{"compound": "the gas-phase dissociative electron attachment e⁻ + IrHF2 → IrF2 + H⁻", "method": "r2SCAN-D4//ωB97X-D3(BJ)", "remark": "not checked against measurements", "minimum energy thermochemically required for the reaction at 0 K [eV]": 2.48}
{"compound": "gas-phase dissociative ionization e⁻ + Mg(NH2)(NEtMe) → Mg(NH2)⁺ + NEtMe + 2 e⁻", "method": "PBE0-D3(BJ)//ωB97X-D3(BJ)", "remark": "not checked against measurements", "minimum energy thermochemically required for the reaction at 0 K [eV]": 9.96}
{"compound": "the gas-phase ion-pair formation e⁻ + GaMe(OH) → GaMe⁺ + OH⁻ + e⁻", "method": "r2SCAN-D4//ωB97X-D3(BJ)", "remark": "not checked against measurements", "minimum energy thermochemically required for the reaction at 0 K [eV]": 9.16}
{"compound": "gas-phase electron–CF₂I collision process yielding the CFI⁺ fragment ion, a neutral F atom and 2 free electrons", "method": "r2SCAN-D4//ωB97X-D3(BJ)", "remark": "not checked against measurements", "minimum energy thermochemically required for the reaction at 0 K [eV]": 13.47}